Relaxed structures from a DFT study of interstitial Ag at the S core of the 30° Shockley partial in ZnS (F-43m)

They can include metastable forms and reference structures, such as a clean host or a free molecule. Learned potentials proposed many of the starting structures, and made any amorphous part.

The defect in the dipole's cell (AgS288Zn288, charge +1), relaxed in r2SCAN:
577
Lattice="20.4859 -18.6917 0.9476 19.2474 18.6917 -1.1336 0 0 15.2456" pbc="T T T"
S 10.454 8.916 -0.537
Zn 25.898 9.743 -0.541
S 12.683 12.036 -0.453
S 25.887 12.05 -0.51
S 14.915 5.806 -0.381
S 21.558 5.826 -0.358
Zn 17.115 6.581 -0.352
Zn 23.736 6.627 -0.424
S 17.096 8.92 -0.392
S 23.71 8.944 -0.448
Zn 12.666 9.679 -0.447
Zn 19.297 9.703 -0.394
S 19.297 12.037 -0.381
Zn 14.901 12.798 -0.387
Zn 21.499 12.831 -0.417
S 21.515 15.159 -0.356
Zn 21.622 3.501 -0.269
Zn 17.163 15.936 -0.308
S 19.449 2.71 -0.243
S 24.025 -0.411 -0.066
Zn 19.61 0.383 -0.082
Zn 26.152 0.435 -0.098
Zn 13.016 0.341 -0.041
S 15.38 -3.51 0.146
S 22.005 -3.508 0.097
Zn 17.557 -2.727 0.087
Zn 24.198 -2.75 0.124
S 28.743 -3.452 0.228
S 13.253 -6.629 0.331
S 26.524 -6.611 0.254
Zn 28.732 -5.839 0.323
Zn 11.032 -2.763 0.318
Zn 8.858 -5.914 0.497
S 8.864 -3.626 0.528
Zn 30.981 -2.781 0.543
S 35.427 -3.546 0.625
Zn 4.472 -2.727 0.71
S 4.457 -0.394 0.776
S 31.172 -0.403 0.805
S 37.754 -0.412 0.754
Zn 35.59 0.387 0.8
Zn 2.324 0.419 0.885
Zn 9.221 0.362 0.871
S 35.741 2.716 0.982
Zn 4.839 3.498 1.121
Zn 31.468 3.603 1.112
S 31.448 5.897 1.176
Zn 29.248 0.625 1.321
S 9.354 2.663 1.284
S 29.254 2.87 1.349
Zn 7.139 6.547 1.325
S 11.569 5.765 1.443
Zn 27.024 6.681 1.351
S 27.013 8.983 1.356
Zn 24.777 12.814 1.407
Zn 11.603 3.39 1.501
S 24.857 5.85 1.479
Zn 13.775 6.552 1.514
Zn 20.435 6.599 1.545
S 13.774 8.906 1.466
S 20.404 8.927 1.511
Zn 15.982 9.682 1.511
Zn 22.597 9.714 1.464
S 15.996 12.027 1.519
S 22.58 12.036 1.483
Zn 18.205 12.813 1.53
S 16.127 2.708 1.626
S 22.742 2.711 1.645
Zn 18.313 3.485 1.647
Zn 24.89 3.537 1.561
S 18.244 5.818 1.56
S 18.24 15.151 1.592
Zn 20.45 15.954 1.562
S 20.733 -0.405 1.836
S 27.322 -0.391 1.836
Zn 16.316 0.38 1.827
Zn 22.897 0.388 1.821
S 14.16 -0.409 1.875
S 23.079 -15.947 2.04
S 18.682 -3.507 1.999
S 25.355 -3.501 2.049
Zn 14.259 -2.728 2.049
Zn 20.869 -2.736 1.989
Zn 18.704 -15.171 2.062
S 18.763 -12.84 2.13
Zn 20.973 -12.056 2.113
S 20.987 -9.72 2.127
Zn 23.195 -8.955 2.146
S 16.55 -6.612 2.134
S 23.185 -6.611 2.101
Zn 25.39 -5.858 2.146
Zn 18.743 -5.836 2.087
Zn 27.56 -2.76 2.097
S 25.385 -12.852 2.152
Zn 14.409 -12.03 2.206
S 27.628 -9.775 2.23
S 14.386 -9.719 2.236
Zn 16.584 -8.934 2.16
S 29.843 -6.622 2.245
Zn 12.144 -5.859 2.249
S 12.107 -3.559 2.217
S 7.602 -0.594 2.159
Zn 29.834 -8.993 2.305
Zn 9.971 -8.948 2.376
S 9.951 -6.645 2.411
Zn 32.066 -5.889 2.395
Zn 7.736 -2.877 2.412
S 32.101 -3.525 2.451
Zn 34.341 -2.774 2.534
S 5.512 -3.566 2.602
S 34.472 -0.425 2.695
Zn 5.567 0.4 2.663
Zn 32.345 0.428 2.733
Zn 38.855 0.393 2.672
S 1.289 -0.397 2.81
Zn 34.694 3.53 2.897
S 5.956 2.695 3.03
S 32.48 2.736 3.001
Zn 30.351 6.677 3.096
Zn 8.255 3.316 3.232
S 8.245 5.717 3.237
S 28.145 5.923 3.246
Zn 28.119 3.637 3.267
Zn 10.447 6.537 3.332
S 10.451 8.906 3.275
Zn 25.901 9.751 3.272
S 25.888 12.06 3.303
S 12.78 2.68 3.448
S 14.92 5.808 3.43
Zn 23.738 6.63 3.388
S 17.099 8.922 3.42
S 23.713 8.948 3.364
Zn 12.663 9.676 3.364
Zn 19.299 9.706 3.418
S 12.681 12.033 3.358
S 19.302 12.041 3.432
Zn 14.9 12.797 3.425
Zn 21.503 12.834 3.398
S 26.01 2.74 3.472
Zn 14.973 3.462 3.511
Zn 21.622 3.503 3.541
S 21.559 5.828 3.452
Zn 17.119 6.583 3.459
S 21.527 15.167 3.459
Zn 17.164 15.935 3.505
S 19.449 2.712 3.564
S 17.447 -0.401 3.74
S 24.024 -0.41 3.744
Zn 12.963 0.327 3.74
Zn 19.615 0.385 3.728
Zn 26.151 0.435 3.713
S 10.837 -0.456 3.802
S 22.004 -3.507 3.907
Zn 17.561 -2.728 3.897
Zn 24.197 -2.749 3.934
S 19.778 -15.964 3.962
Zn 21.995 -15.169 3.95
S 22.065 -12.833 4.017
Zn 17.682 -12.05 4.041
Zn 19.882 -8.944 4.031
S 19.859 -6.611 3.996
Zn 15.44 -5.832 4.041
Zn 22.058 -5.846 3.998
S 15.383 -3.512 3.959
S 28.743 -3.455 4.039
S 15.476 -12.841 4.102
Zn 24.285 -12.073 4.053
S 17.68 -9.723 4.062
S 24.306 -9.726 4.055
Zn 26.524 -8.98 4.121
S 13.256 -6.634 4.147
S 26.524 -6.616 4.062
Zn 28.731 -5.841 4.132
Zn 10.989 -2.703 4.11
Zn 13.285 -8.943 4.152
S 11.082 -9.712 4.269
Zn 8.845 -5.855 4.328
S 8.804 -3.548 4.373
S 35.427 -3.547 4.437
Zn 30.981 -2.782 4.354
Zn 4.486 -2.728 4.53
Ag 7.772 -0.327 4.457
S 31.171 -0.403 4.615
S 37.755 -0.414 4.569
Zn 35.591 0.386 4.612
S 4.568 -0.388 4.653
Zn 2.398 0.404 4.721
S 35.743 2.715 4.792
Zn 4.853 3.488 4.934
Zn 31.468 3.604 4.923
S 31.449 5.898 4.987
Zn 29.248 0.626 5.132
Zn 7.142 6.548 5.118
S 9.448 2.644 5.222
S 29.255 2.871 5.161
Zn 27.025 6.686 5.162
S 27.015 8.989 5.169
Zn 24.796 12.844 5.22
Zn 11.654 3.458 5.326
S 11.591 5.806 5.261
S 24.859 5.854 5.291
Zn 13.799 6.575 5.325
S 13.783 8.923 5.278
S 20.413 8.936 5.322
Zn 15.991 9.692 5.323
Zn 22.606 9.729 5.275
S 16.002 12.036 5.331
S 22.598 12.053 5.295
Zn 18.211 12.818 5.343
S 16.136 2.714 5.437
Zn 24.891 3.54 5.372
S 18.252 5.824 5.371
Zn 20.442 6.607 5.356
S 18.247 15.156 5.404
Zn 20.458 15.957 5.379
S 22.742 2.714 5.456
Zn 18.322 3.491 5.457
S 20.734 -0.403 5.648
S 27.322 -0.39 5.647
Zn 16.327 0.385 5.625
Zn 22.898 0.39 5.633
S 14.167 -0.404 5.659
S 23.096 -15.954 5.848
S 18.685 -3.505 5.811
Zn 20.871 -2.734 5.8
Zn 9.951 0.357 5.75
Zn 18.705 -15.172 5.873
S 18.763 -12.841 5.94
Zn 20.971 -12.054 5.923
S 20.987 -9.719 5.937
S 16.553 -6.612 5.946
S 23.185 -6.609 5.91
Zn 18.745 -5.835 5.899
S 25.355 -3.499 5.858
Zn 27.561 -2.76 5.906
Zn 14.264 -2.725 5.857
S 25.389 -12.857 5.956
Zn 14.41 -12.03 6.018
S 27.63 -9.775 6.033
S 14.389 -9.719 6.049
Zn 23.194 -8.953 5.952
Zn 16.586 -8.934 5.972
Zn 25.39 -5.855 5.952
S 12.1 -3.546 5.994
Zn 29.834 -8.991 6.113
S 29.843 -6.621 6.055
Zn 12.146 -5.853 6.053
Zn 9.971 -8.935 6.185
S 9.95 -6.629 6.22
Zn 32.067 -5.887 6.206
S 32.102 -3.524 6.262
Zn 34.342 -2.773 6.345
Zn 7.743 -2.747 6.345
S 5.545 -3.529 6.426
S 34.473 -0.424 6.505
Zn 32.345 0.427 6.543
Zn 38.865 0.394 6.479
S 1.303 -0.395 6.62
Zn 5.693 0.404 6.615
Zn 34.695 3.529 6.707
S 7.813 -0.465 6.801
S 5.97 2.733 6.848
S 32.482 2.736 6.81
Zn 30.352 6.682 6.906
S 8.243 5.773 7.048
Zn 8.252 3.395 7.06
Zn 28.12 3.64 7.078
S 28.147 5.927 7.057
Zn 10.453 6.561 7.149
S 10.456 8.925 7.088
Zn 25.904 9.76 7.085
S 25.896 12.071 7.116
S 14.934 5.826 7.244
Zn 23.741 6.637 7.2
S 17.108 8.933 7.231
S 23.717 8.956 7.176
Zn 12.669 9.686 7.176
Zn 19.309 9.714 7.23
S 12.685 12.042 7.17
S 19.31 12.048 7.244
Zn 14.904 12.803 7.237
Zn 21.513 12.841 7.211
S 12.818 2.707 7.274
S 26.011 2.743 7.283
Zn 15.011 3.487 7.33
S 21.563 5.833 7.265
Zn 17.134 6.595 7.272
S 21.536 15.171 7.274
Zn 17.167 15.939 7.317
S 19.452 2.716 7.377
Zn 21.625 3.507 7.353
S 17.445 -0.395 7.549
Zn 19.616 0.388 7.538
Zn 26.152 0.437 7.523
S 10.999 -0.451 7.649
S 24.025 -0.408 7.555
Zn 13.133 0.389 7.577
S 22.006 -3.506 7.718
Zn 17.564 -2.723 7.707
Zn 24.199 -2.748 7.745
S 19.782 -15.963 7.771
Zn 22.001 -15.17 7.754
S 22.066 -12.833 7.824
Zn 19.884 -8.944 7.843
S 19.862 -6.611 7.807
Zn 22.06 -5.845 7.809
S 15.385 -3.507 7.766
S 28.743 -3.452 7.849
S 15.479 -12.843 7.912
Zn 24.285 -12.068 7.852
Zn 17.683 -12.05 7.852
S 17.683 -9.723 7.872
S 24.306 -9.721 7.861
Zn 26.522 -8.97 7.92
S 26.524 -6.608 7.869
Zn 15.442 -5.83 7.851
Zn 28.732 -5.838 7.942
Zn 11.015 -2.775 7.908
Zn 13.286 -8.936 7.961
S 13.256 -6.625 7.953
S 11.083 -9.706 8.077
Zn 8.855 -5.861 8.149
S 8.844 -3.557 8.217
S 35.431 -3.542 8.248
Zn 30.981 -2.78 8.164
Zn 4.493 -2.713 8.351
S 31.17 -0.402 8.425
S 37.758 -0.41 8.376
Zn 35.593 0.387 8.421
S 4.549 -0.38 8.486
Zn 2.392 0.415 8.539
S 35.744 2.716 8.603
Zn 4.842 3.517 8.739
Zn 31.469 3.603 8.731
S 31.451 5.896 8.794
Zn 29.247 0.627 8.94
Zn 7.124 6.596 8.917
S 9.43 2.68 9.006
S 29.255 2.871 8.97
Zn 27.026 6.69 8.974
S 27.018 8.993 8.98
Zn 24.807 12.861 9.035
Zn 11.644 3.458 9.143
S 11.592 5.811 9.071
S 24.86 5.857 9.102
Zn 13.8 6.578 9.138
S 13.785 8.927 9.09
S 20.418 8.942 9.135
Zn 15.994 9.695 9.134
Zn 22.611 9.737 9.088
S 16.005 12.038 9.142
S 22.608 12.062 9.108
Zn 24.892 3.543 9.183
S 18.257 5.83 9.185
Zn 20.447 6.613 9.169
Zn 18.214 12.821 9.154
S 18.25 15.159 9.215
Zn 20.461 15.961 9.191
S 16.147 2.72 9.258
S 22.744 2.715 9.268
Zn 18.332 3.497 9.273
Zn 9.735 0.359 9.373
Zn 22.9 0.391 9.444
S 14.192 -0.397 9.508
S 20.736 -0.401 9.458
S 27.322 -0.39 9.458
Zn 16.351 0.391 9.452
S 18.687 -3.504 9.62
Zn 20.873 -2.733 9.611
S 23.091 -15.944 9.658
Zn 18.708 -15.171 9.683
Zn 20.975 -12.056 9.733
S 20.989 -9.719 9.748
S 23.186 -6.609 9.722
Zn 18.748 -5.834 9.709
S 25.355 -3.498 9.67
Zn 27.561 -2.759 9.718
Zn 14.281 -2.725 9.672
S 18.765 -12.84 9.751
S 25.382 -12.832 9.764
Zn 14.412 -12.031 9.827
S 27.625 -9.739 9.841
Zn 23.197 -8.953 9.763
Zn 16.588 -8.934 9.781
S 16.556 -6.612 9.754
Zn 25.391 -5.854 9.763
S 12.116 -3.534 9.815
S 14.391 -9.72 9.854
Zn 29.837 -8.979 9.927
S 29.845 -6.61 9.867
Zn 12.153 -5.844 9.867
Zn 9.976 -8.937 9.998
S 9.961 -6.632 10.036
Zn 32.069 -5.882 10.018
S 32.102 -3.52 10.073
Zn 7.773 -2.71 10.143
S 5.571 -3.512 10.234
Zn 34.341 -2.77 10.155
S 34.469 -0.421 10.312
Zn 38.859 0.397 10.292
S 1.294 -0.392 10.431
S 7.807 -0.41 10.394
Zn 5.687 0.436 10.372
Zn 32.342 0.429 10.353
Zn 34.694 3.531 10.518
S 32.48 2.738 10.622
S 5.955 2.759 10.649
Zn 30.355 6.671 10.715
Zn 8.217 3.483 10.823
S 8.229 5.833 10.838
Zn 28.119 3.637 10.889
S 28.147 5.923 10.867
S 10.457 8.931 10.899
Zn 25.906 9.762 10.896
S 25.898 12.074 10.928
Zn 10.457 6.566 10.961
Zn 23.742 6.638 11.011
S 17.105 8.931 11.043
S 23.718 8.957 10.988
Zn 12.67 9.688 10.989
Zn 19.306 9.714 11.042
S 12.685 12.043 10.981
Zn 14.903 12.802 11.047
Zn 21.514 12.844 11.021
S 12.805 2.707 11.08
S 26.011 2.741 11.094
Zn 15 3.483 11.146
S 14.928 5.822 11.056
S 21.564 5.834 11.077
Zn 17.129 6.593 11.084
S 19.311 12.048 11.055
S 21.542 15.174 11.083
Zn 17.162 15.938 11.125
S 19.456 2.716 11.192
Zn 21.628 3.508 11.166
S 10.927 -0.434 11.343
Zn 26.151 0.436 11.335
S 17.459 -0.398 11.368
S 24.024 -0.41 11.367
Zn 13.056 0.389 11.402
Zn 19.625 0.389 11.353
S 22.005 -3.507 11.53
Zn 17.57 -2.726 11.52
S 19.78 -15.961 11.583
Zn 21.999 -15.168 11.568
S 22.066 -12.831 11.637
S 19.862 -6.61 11.62
Zn 22.061 -5.846 11.621
S 15.394 -3.512 11.578
Zn 24.199 -2.749 11.557
S 15.478 -12.84 11.724
Zn 24.284 -12.063 11.67
Zn 17.684 -12.049 11.663
S 17.683 -9.722 11.684
S 24.306 -9.717 11.676
Zn 26.52 -8.961 11.739
Zn 19.885 -8.944 11.654
S 26.524 -6.601 11.684
Zn 15.447 -5.832 11.662
S 28.744 -3.449 11.662
Zn 11.005 -2.721 11.734
Zn 13.29 -8.945 11.768
S 13.265 -6.636 11.756
Zn 28.733 -5.834 11.756
S 11.089 -9.719 11.883
Zn 8.857 -5.849 11.955
S 8.842 -3.546 12.016
Zn 30.982 -2.778 11.977
S 35.427 -3.543 12.058
Zn 4.503 -2.707 12.156
S 31.172 -0.4 12.238
S 37.742 -0.411 12.179
Zn 35.582 0.39 12.23
S 4.567 -0.374 12.261
Zn 2.404 0.409 12.341
Zn 9.02 0.343 12.397
S 35.741 2.717 12.415
Zn 31.469 3.603 12.545
Zn 4.838 3.51 12.556
S 31.449 5.896 12.609
S 9.333 2.68 12.727
Zn 7.121 6.596 12.74
Zn 29.248 0.626 12.753
S 29.254 2.87 12.782
Zn 27.025 6.681 12.784
S 27.016 8.983 12.788
Zn 24.802 12.858 12.845
Zn 11.585 3.39 12.941
S 11.568 5.768 12.878
S 24.858 5.851 12.913
Zn 13.775 6.554 12.949
S 13.775 8.909 12.901
S 20.413 8.937 12.946
Zn 15.983 9.684 12.945
Zn 22.607 9.733 12.898
S 22.603 12.057 12.919
Zn 24.891 3.538 12.995
S 18.251 5.824 12.996
Zn 20.441 6.608 12.98
S 15.997 12.029 12.953
Zn 18.206 12.814 12.963
S 18.239 15.152 13.023
Zn 20.449 15.955 12.993
S 16.139 2.713 13.067
S 22.743 2.712 13.08
Zn 18.323 3.492 13.085
S 14.176 -0.405 13.298
S 20.735 -0.404 13.274
S 27.322 -0.39 13.27
Zn 16.331 0.382 13.255
Zn 22.899 0.388 13.257
S 18.685 -3.506 13.436
Zn 20.872 -2.736 13.425
S 23.087 -15.947 13.472
Zn 18.704 -15.169 13.494
Zn 20.974 -12.054 13.546
S 23.186 -6.609 13.536
Zn 18.745 -5.835 13.523
S 25.355 -3.499 13.483
Zn 27.561 -2.759 13.531
Zn 14.266 -2.729 13.476
S 18.764 -12.839 13.563
S 25.381 -12.837 13.58
Zn 14.411 -12.03 13.64
S 20.989 -9.718 13.561
Zn 23.197 -8.953 13.579
Zn 16.586 -8.934 13.594
S 16.553 -6.612 13.57
Zn 25.391 -5.856 13.581
S 12.116 -3.561 13.606
S 14.388 -9.719 13.67
S 27.624 -9.739 13.658
Zn 29.836 -8.981 13.74
S 29.845 -6.612 13.679
Zn 12.157 -5.859 13.665
Zn 9.977 -8.959 13.8
S 9.967 -6.659 13.825
Zn 32.068 -5.884 13.83
S 32.102 -3.521 13.885
Zn 7.777 -2.715 13.944
S 5.567 -3.516 14.045
Zn 34.341 -2.771 13.968
S 7.81 -0.416 14.14
S 34.471 -0.422 14.128
Zn 38.837 0.399 14.091
S 1.264 -0.397 14.214
Zn 5.679 0.387 14.185
Zn 32.343 0.428 14.168
Zn 34.694 3.53 14.331
S 32.48 2.737 14.435
S 5.936 2.725 14.464
Zn 30.352 6.676 14.53
Zn 8.193 3.438 14.614
Zn 28.12 3.636 14.701
S 8.227 5.799 14.65
S 28.146 5.922 14.679
Zn 10.45 6.548 14.767
S 12.778 2.673 14.877
S 26.011 2.74 14.906
Zn 14.969 3.463 14.948
S 10.97 -0.562 15.086
S 17.441 -0.399 15.18
S 19.775 -15.961 15.394
Zn 21.996 -15.167 15.379
S 19.861 -6.612 15.432
Zn 22.059 -5.847 15.433
S 15.477 -12.841 15.536
S 22.066 -12.831 15.45
Zn 24.287 -12.069 15.488
Zn 17.683 -12.049 15.475
S 17.681 -9.723 15.497
S 24.307 -9.723 15.492
Zn 19.883 -8.945 15.466
Zn 15.437 -5.83 15.475
Zn 26.523 -8.974 15.562
Zn 13.283 -8.939 15.584
S 11.082 -9.714 15.701
